Calculated properties

Within PBEsol, ordered Hf0.5Zr0.5O2 (P21/m, no. 11) is found to have a ρ of 4.451 g/cc, a mean NN distance of 1.983 Å, a unit-cell edge length a of 6.457 Å, a cell parameter along the b axis of 3.992 Å, a c-axis length of 9.661 Å and a cell angle beta (conventional cell) of 90.00 degrees. HfSeH2 (R3m, no. 160) was studied in PBEsol, where its minimum optical phonon frequency ω_min at the Γ point (imaginary modes negative) equals 170.3 1/cm. Within SevenNet-0+D3(BJ) (machine-learned potential), Sr3PbSe4 (strontium lead selenide) (P4/mmm, no. 123) (+1% biaxial strain in the (001) plane) is found to have a volume per atom of 30.3 Å3/atom. Rb3TlCl4 (rubidium thallium chloride) (I4/mmm, no. 139) was studied in PBEsol, where its conduction-band effective mass equals 0.62 mₑ. Within HSE06+D3(BJ), Sn2SiS2Se4 (P3m1) (on the lattice of Sn2GeS2Se4) is found to have a calculated min. direct gap of 1.482 eV. Within r2SCAN, Co2CuAl intermetallic (Fm-3m, no. 225) is found to have a formation energy per atom of -0.05 eV per atom. RbVCl6 (rubidium vanadium chloride) (F-43m, no. 216) was studied in MACE-MPA-0 (machine-learned potential) (remark: without LO-TO splitting), where its highest Γ-point phonon frequency equals 329 1/cm. Within r2SCAN, CaScAu2Ga2 intermetallic (P-3m1, no. 164) (at 8 GPa) is found to have a minimum optical phonon frequency ω_min at the Γ point (imaginary modes negative) of 77.70 1/cm.